Computed values

Q: What does GGA-PBEsol give for a neutral Al vacancy (site 2 of 4) in Ti3Al5 (Pmmm) (32-atom cell)?
A: The average DOS within approximately ±0.4 eV of the Fermi level is 0.636 states/eV per atom.